DFT results

Formula & Functional & Remark & Si-F bond length in the transition state (breaking bond) [Å] & Magnitude of the imaginary frequency at the transition state in the rigid-slab approximation [cm⁻¹] & Bader charge on the adsorbate in the transition state (net) [e] & Change in forward activation energy on including zero-point energy [eV] \\
\hline
F loss from SiF$_{4}$* to give SiF$_{3}$* and F* on the Si-terminated (210) facet of HfSi (axis convention b < c < a) & rev-vdW-DF2 & DFT didn't follow the whole path & 1.67 & 45 & -0.36 & -0.03 \\